Computed values

Calculations on ZrBi2O5 (Cmc21) with DD-RSH-CAM yield a calculated direct band gap of 4.642 eV. With r2SCAN+SOC, we obtain for SnInAg10 (C2/m) an average DOS within approximately ±0.4 eV of the Fermi level of 0.264 states/eV per atom. With HISS+SOC, we obtain for Bi2SnZn (R3m) a calculated bandgap energy of 0.00 eV. With PET-OMat-S (machine-learned potential), we obtain for Bi4SeTe5 (C2/m) a mean atomic volume of 36.6 Å³/atom. Calculations on Cu2AgIr (Pmm2) with r2SCAN+SOC yield an average DOS within approximately ±0.2 eV of the Fermi level of 0.685 states/eV per atom and a mean magnitude of the group velocity on the Fermi surface of 3.298 10⁵ m/s. Calculations on TaHfSc2O (P4/mmm) with r²SCAN yield a mean atomic volume of 17.2 Å³/atom. Calculations on MgCdSSe (Pmn21) with PBEsol yield a mean atomic volume of 25.3 Å³/atom. Calculations on Rh2LaB2P (I4/mmm) with HSE06 (remark: without LO-TO splitting) yield an ω_max(Γ) of 549 cm^-1.